First-principles data

With HSE06, we obtain for CuNbO3 in R-3c a calculated E_gap of 1.49 eV. In experiments on CuNbO3 (monoclinic, C2/m), the band gap is 2.0 eV.
With r²SCANh, we obtain for Li5Sc4WIr4AuSn5 in I-4 a total magnetic moment per atom of 0.00 μB/atom.
Calculations on Hf2TaBe2Ge2 in Immm with r2SCAN yield a G-modulus of 117 GPa and a modulus of elasticity of 282 GPa.
Calculations on ordered Sn0.5Ge0.5O2 in I41md with r2SCAN yield a volume of 10.7 Å3/atom.
With HSE06, we obtain for Ni3SiO5 in C2/m a calculated E_gap of 4.46 eV.
With r2SCAN, we obtain for BaYAlTiO6 in Pc a volume of 11.7 Å3/atom.
With r2SCAN, we obtain for KHf2Ni2Bi2Sb in P3m1 a density ρ of 8.81 g/cm3 and a cohesion energy of 4.27 eV/atom.
With r2SCAN, we obtain for InSnGeTe3 in P3m1 a total magnetic moment per atom of 0.00 μB/atom.
Calculations on PF3 in R3m with HSE06+D3 yield a calculated E_gap of 7.47 eV.
Calculations on Li2Tl12TiNb6O24 in C2/m with HSE06 yield a calculated SOC-corrected band gap of 3.13 eV, a density ρ of 6.06 g/cm3 and a signed distance to the hull of all other phases (positive above) of 42 meV atom⁻¹.
Calculations on ZnIn3N4 in P-43m with r²SCAN+rVV10 yield a G-modulus of 44 GPa and a modulus of elasticity of 119 GPa.
Calculations on ordered Zr0.25Ti0.75B2 in P6/mmm with phonons alone in r²SCAN, at 300 K yield an electron MFP at 300 K from r²SCAN of 38.1 nm.